(0001) face of β-Si3N4 bearing 6.0 NH2 and 6.0 NH per 100 Å², reaction N-W(NtBu)2(NMe2)* + NH3 + NH3 → N-W(NtBu)2(NH2)* + HNMe2 + NH3 (co-reactant's ligand exchange; following N-H* + W(NtBu)2(NMe2)2 → N-W(NtBu)2(NMe2)* + HNMe2; the grafted W is bonded to one NH of the surface), in-plane supercell area of 1.50 nm² / r²SCAN+rVV10 / length of the newly formed W–N bond in the product: 1.96 Å